According to r2SCAN + SOC, positive charge carriers (holes) in InO9P3 (#9) (remark: The holes are so heavy that they may hop rather than move in bands, which the calculation assumes) has a thermopower at 600 K for a doping level of 1e+18 cm⁻³ of 800 μV K⁻¹, a thermopower at 600 K for a doping level of 1e+19 cm⁻³ of 602 μV K⁻¹, a thermopower at 600 K for a doping level of 1e+20 cm⁻³ of 404 μV K⁻¹ and a thermopower at 600 K for a doping level of 1e+21 cm⁻³ of 207 μV K⁻¹.
According to r2SCAN+U, Ba4NiO8Sb (#65) (at 600 K) has an a-axis lattice thermal conductivity of 2.6 W/m-K, a lattice contribution to the b-axis thermal conductivity of 2.0 W/m-K and a phonon thermal conductivity parallel to c of 2.7 W/m-K.